Computed values

- monoclinic ZrO2 (space group P2_1/c), silicon–germanium defect pair (SiZr–GeZr), charge +1, spin 1/2, about C1 symmetry, nucleus: Zr with 7 O at 2.04 to 2.27 Å, 2.25 Å from the atom with the most spin: hybrid DFT (HSE06) (remark: the isotropic part lacks core polarization) Zr-91 spin-dipolar hyperfine constant A_dip (A∥ = A_iso + 2A_dip) 0.28 MHz
- ordered Hf0.5Zr0.5O2 (space group Pc), yttrium–lanthanum defect pair (YZr–LaZr), polar orthorhombic phase, Hf and Zr in alternate (001) planes, charge -1, spin 1/2, about C1 symmetry, nucleus: Zr with 7 O at 2.05 to 2.21 Å, 3.11 Å from the atom with the most spin: r²SCAN on HSE06 geometries (remark: this charge is never the stable one; the isotropic part lacks core polarization; in a test radical the isotropic part was over 25% off the all-electron value) Zr-91 spin-dipolar hyperfine constant A_dip (A∥ = A_iso + 2A_dip) 0.19 MHz